r2SCAN+rVV10 gives CHF3 on dried a-SiO2, free OH density 1.4 × 10¹⁴ cm⁻², with strained, exposed Si (adsorbed as the whole molecule, 0.69 per square nanometre) (remark: one small patch, and a learned potential made the glass; the surface is metastable, as it has a lower form) an energy cost of deforming the surface to its adsorbed geometry of 0.02 eV, an E(adsorbate in adsorbed geometry) − E(relaxed free adsorbate) of 0.01 eV, an E_int between the deformed adsorbate and surface of -0.48 eV, an E_ads,nl (nonlocal dispersion part of the adsorption energy) of -0.22 eV, a ΔZPE of adsorption of 0.02 eV and a highest-frequency harmonic mode of the adsorbate of 3135 1/cm.